DFT (r2SCAN) predicts that Hg substituting for Cd (site 1 of 3) in MgCd3Zn2O6 (space group Cm) (1 in 6) has a computed largest energy gap near the Fermi level of 0.615 eV and a computed energy separation between the highest filled and lowest empty states of 0.615 eV.
hybrid DFT (HSE06) predicts that Pd4PtLa (space group No. 65) has an average DOS within approximately ±0.4 eV of the Fermi level of 0.522 states/eV per atom.
PBEsol+DMFT gives a Pb-on-Ag substitution in VAg3S3Se (space group No. 160) (1 in 12) a maximum long-time d-shell magnetic moment in the paramagnetic phase of 1.323 μB and a highest instantaneous on-site magnetic moment of the d electrons of 2.046 μB.
PET-OMat-S (machine-learned potential) gives Co4NiPd3 (space group P-6m2) a Debye temperature (elastic) of 380.9 K.
r²SCAN+rVV10 predicts that Ag4AlGa (space group P321) has a ΔH_f of -0.04 eV atom⁻¹.
DFT (r2SCAN) gives the (010) facet of AlZn5Cu6 (space group No. 65) (6.3 Å film) a WF of 4.73 eV.
vdW-DF3-opt2 predicts that Rh3TaTi2 (space group No. 123) has an average DOS within approximately ±0.4 eV of the Fermi level of 0.998 states/eV per atom.
DD-PBE0 predicts that a Ga-on-Fe substitution in Fe2CaBa3O9 (space group No. 164) (1 in 6) has a computed largest energy gap near the Fermi level of 1.184 eV, a computed energy separation between the highest filled and lowest empty states of 0.000 eV, a net spin magnetic moment per cell of 1 μB and a largest on-site spin moment of 2.355 μB.
DFT-PBEsol predicts that CoIrLaO6 (space group No. 149) has an average DOS within approximately ±0.2 eV of the Fermi level of 0.501 states/eV per atom, a spin polarization ratio near the Fermi energy of 8.26 %, an arithmetic mean of the Voigt and Reuss shear moduli of 48.52 GPa, an isotropic Young's modulus in the Voigt–Reuss–Hill (VRH) scheme of 131.6 GPa, an elastic stiffness c11 of 249.6 GPa and an elastic stiffness c12 of 145.4 GPa.
DFT-PBEsol predicts that an In-on-Al substitution (site 1 of 4) in Al7Ag (space group No. 166) (1 in 28) has a substitution energy E_sub of 0.68 eV.
DFT-PBEsol gives AlTa6Ti8 (space group No. 148) a mean atomic volume of 17.0 Å3/atom.
DFT (r2SCAN) gives the neutral Rb self-interstitial in HgNaRbF6 (space group No. 149) (27-atom cell) (remark: doubtful: the average over energy may be far from the value at the Fermi level itself, and can even change the other way) an average DOS within approximately ±0.4 eV of the Fermi level of 0.588 states/eV per atom.
DFT-PBEsol gives a (101) film of CuGa2Te4 (about 10 Å thick (on the ordered crystal's own axes)) a computed electronic band gap of 0.00 eV.
WC predicts that the (11-20) surface of Mn2AuC (space group R-3m) (8.6 Å film) has a WF of 4.02 eV.
DFT-PBEsol predicts that a neutral Ga-on-Fe antisite (site 4 of 4) in Hf3Fe8Ga (space group Cm) (36-atom cell) has an average DOS within approximately ±0.4 eV of the Fermi level of 0.856 states/eV per atom, a spin polarization ratio near the Fermi energy of -3.41 %, a net spin magnetic moment per cell of 33.65 μB and a largest on-site spin moment of 1.751 μB.
BEEF-vdW predicts that a Co-on-In substitution (3-fold site) in In3Se4 (space group No. 166) (1 in 12) has an average DOS within approximately ±0.4 eV of the Fermi level of 0.235 states/eV per atom, a spin polarization ratio near the Fermi energy of -24.27 %, a net spin magnetic moment per cell of 2.695 μB and a largest on-site spin moment of 2.160 μB.
DFT (LDA) gives Pb2CdSnTe4 (space group P2/m) a ΔH_f of -0.30 eV atom⁻¹.
DFT-PBEsol predicts that a (110) film of TiNiCuAl (about 8 Å thick, with Pt for the outermost Al) has an average DOS within approximately ±0.2 eV of the Fermi level of 0.866 states/eV per atom.
optB88-vdW gives neutral antisite Te on the Cd sublattice in ordered Mg0.4Cd0.4Hg0.2Te (space group No. 5) (30-atom cell) a computed largest energy gap near the Fermi level of 0.687 eV and a computed energy separation between the highest filled and lowest empty states of 0.687 eV.
DFT (r2SCAN) predicts that the (110) facet of Ti2CO (space group No. 141) (6.0 Å film) has a WF of 3.24 eV.
DFT (r2SCAN) gives Zn4Mg2S5Se (space group No. 1) a hole effective mass (harmonic mean over directions) of 0.530 m_0 and a mixing energy relative to Zn6S5Se and Mg6S5Se in the R3 structure of 5.930 meV atom⁻¹.
DFT-PBEsol predicts that the (11-20) facet of AlZr6O (space group No. 148) (12.5 Å film) has an average DOS within approximately ±0.2 eV of the Fermi level of 1.084 states/eV per atom.
DFT (LDA) predicts that a neutral I-site vacancy in paraelectric SbSI (24-atom cell, from the pure elements) (remark: doubtful: it includes the strain energy of another functional's geometry) has a defect formation enthalpy ΔH_f of 2.32 eV.
DFT (r2SCAN) gives the (010) facet of Ga2CuSc2 (space group No. 12) (6.2 Å film) a surface energy per unit area of 1.71 J/m^2.